Simulation summary

Within PBEsol ΔSCF on r2SCAN+rVV10 geometries, an N atom (in C8H22N2Si; bonded to 2 H, C and Si) of reacted SiH2(NHtBu)2 (turned into C8H23N2Si (with H from the slab, on Ru)) on Ru(0001)-(1×1)-H with H in all fcc hollows (surface coverage 0.63 nm⁻²) (remark: not checked against measurements; other products may be lower) is found to have a core-level N 1s binding-energy shift (relative to N bonded to H, C and Si in gaseous SiH2(NHtBu)2, after adding the adsorbate-free surface's work function) of 2.18 eV.
Within HSE06 ΔSCF on r2SCAN+rVV10 geometries, an N atom (in C8H23HfN4; bonded to 2 C and Hf, and to C of the surface) of reacted Hf(NMe2)4 (split into C8H23HfN4 (on C) and H (on C)) on bare diamond(100), with symmetric dimers (2×1) (coverage 0.99 per nm²) (remark: not checked against measurements; other products may be lower) is found to have a N 1s binding energy shift relative to N bonded to 2 C and one Hf in gas-phase TDMAH of 1.89 eV.
An N atom (bonded to 3 C, and to Si of the surface) of intact adsorbed NMe3 on a-SiO2 (4.1 F/nm²) (surface coverage 0.69 nm⁻²) was studied in HSE06 ΔSCF on r2SCAN+rVV10 geometries (remark: not checked against measurements; one small patch, and a learned potential made the glass; the surface is metastable, as it has a lower form), where its core-level N 1s binding-energy shift (relative to N bonded to 3 C in gaseous NMe3) equals 2.04 eV.
An N atom (bonded to 1 H at 1.02 Å and 3 Si at 1.87 to 1.94 Å; bonded to the added H; 1.0 Å into the 4H-SiC from the interface at the C face (000-1) of 4H-SiC) at interstitial H (charge +1; at the interface at the C face (000-1) of 4H-SiC) in a stack of nitrided SiO2 on the polar faces of 4H-SiC was studied in r2SCAN ΔSCF on HSE06 geometries (remark: atoms' shifts narrowly missed their lab check; one small model of the interface), where its XPS binding-energy shift of N 1s from the same atom's defect-free value equals 2.55 eV.
Within RPBE ΔSCF on r2SCAN+rVV10 geometries, an N atom (in C2H6N; bonded to 2 C, and to Al of the surface) of reacted Sn(NMe2)4 (split into C6H18N3Sn (on Al) and C2H6N (on Al)) on clean (111) surface of aluminum (surface coverage 0.91 nm⁻²) (remark: not checked against measurements; other products may be lower) is found to have a vacuum-referenced N 1s binding-energy shift (using the adsorbate-free surface work function) relative to N bonded to 2 C and Sn in gaseous Sn(NMe2)4 of -1.80 eV.
An N atom (in C3H10AlN2O; bonded to H, N and Al; accepting an H bond from N) of the adsorbed product of the step N-AlMe(OiPr)* + N2H4 → N-Al(OiPr)(NHNH2)* + CH4 (earlier: AlMe2(OiPr) monomer binds at N-H and loses Me as CH4) on AlN(10-10) with 1 ML of NH2 on Al and 1 ML of H on N (1 ML = one per top-layer atom of that element) (surface coverage 1.08 nm⁻²) was studied in HSE06 ΔSCF on r2SCAN+rVV10 geometries (remark: not checked against measurements; the product may have lower forms), where its BE(N 1s) − BE(N 1s, N bonded to 2 H and N in N2H4 gas) equals -3.21 eV.
Within RPBE ΔSCF on r2SCAN+rVV10 geometries, an N atom (bonded to 2 C and Si, and to Mo of the surface) of intact adsorbed SiH2(NMe2)2 on clean (110) surface of molybdenum (surface coverage 0.89 nm⁻²) (remark: not checked against measurements) is found to have a core-level N 1s binding-energy shift (relative to N bonded to 2 C and Si in gaseous SiH2(NMe2)2, after adding the adsorbate-free surface's work function) of -0.59 eV.
An N atom (in C6H18N3Sn; bonded to 2 C and Sn, and to Si of the surface; N-C 1.48 to 1.49 Å, N-Sn 2.39 Å, N-surface Si 1.86 Å) of reacted Sn(NMe2)4 (split into C6H18N3Sn (on Ni and Si) and C2H6N (on Si)) on bare NiSi (010) substrate (Pnma axes, b < a, c) (surface coverage 0.44 nm⁻²) was studied in r2SCAN ΔSCF on r2SCAN+rVV10 geometries (remark: not checked against measurements; the thin slab distorts; the surface is metastable, as it has a lower form; other products may be lower), where its vacuum-referenced N 1s binding-energy shift (using the adsorbate-free surface work function) relative to N bonded to 2 C and Sn in gaseous Sn(NMe2)4 equals 0.42 eV, its initial-state ΔBE of N 1s (reference: N bonded to 2 C and Sn in Sn(NMe2)4 vapor, work function of the adsorbate-free surface added) equals 2.59 eV and its final-state (screening) part of the N 1s shift (relative to N bonded to 2 C and Sn in gaseous Sn(NMe2)4, after adding the adsorbate-free surface's work function) equals -2.17 eV.
Substitutional germanium on the silicon site paired with substitutional germanium on the silicon site (Ge_Si–Ge_Si) in beta-Si3N4 in P6_3/m, no. 176 (charge -2, atom: N with 1 Si at 1.68 Å and 2 Ge at 1.78 to 1.97 Å, 1.8 Å from the defect) was studied in HSE06 ΔSCF on r2SCAN geometries (remark: such values missed their lab check), where its N 1s BE shift referenced to the same crystallographic site in the pristine host equals -2.00 eV and its N 1s core-level shift with respect to the site-averaged pristine bulk value equals -1.90 eV.
Within r2SCAN ΔSCF on r2SCAN+rVV10 geometries, an N atom (bonded to 2 H and C) of intact adsorbed aniline on bare Pd(111) (coverage 0.95 per nm²) (remark: not checked against measurements) is found to have a core-level N 1s binding-energy shift (relative to N bonded to 2 H and C in gaseous aniline, after adding the adsorbate-free surface's work function) of -0.89 eV, an initial-state part of the N 1s shift (relative to N bonded to 2 H and C in gaseous aniline, after adding the adsorbate-free surface's work function) of 1.92 eV and a final-state (screening) part of the N 1s shift (relative to N bonded to 2 H and C in gaseous aniline, after adding the adsorbate-free surface's work function) of -2.81 eV.
An N atom (in C8H26N4Zr; bonded to H, 2 C and Zr; donating an H bond to O; one of 2 alike) of reacted Zr(NMe2)4 (turned into C8H26N4Zr (with H2 from the slab, on O)) on hydroxylated monoclinic HfO2(-111) slab carrying 2.3 terminal OH groups, 2.3 bridging OH groups and 2.3 H2O molecules per square nanometer of surface (surface coverage 0.76 nm⁻²) was studied in PBEsol ΔSCF on r2SCAN+rVV10 geometries (remark: not checked against measurements; other products may be lower), where its core-level shift (CLS) of N 1s relative to N with 2 C and one Zr as bonded neighbours in the isolated Zr(NMe2)4 molecule equals 1.69 eV.
An N atom (bonded to 2 Si at 1.68 to 1.72 Å and 1 Ga at 1.91 Å; 2.7 Å from the defect's centre; 1.1 Å into the amorphous Si3N4 from the interface at the Ga face (0001) of GaN) at an N dangling bond (backed by two Si and one Ga) (charge -1; 1.2 Å into the amorphous Si3N4 from the interface at the Ga face (0001) of GaN) in a stack of Si3N4 on polar GaN surfaces was studied in r2SCAN ΔSCF on HSE06 geometries (remark: atoms' shifts narrowly missed their lab check; one small model of the interface; includes this model's interface dipole), where its N 1s core-level shift relative to the mean binding energy inside defect-free GaN equals -1.11 eV.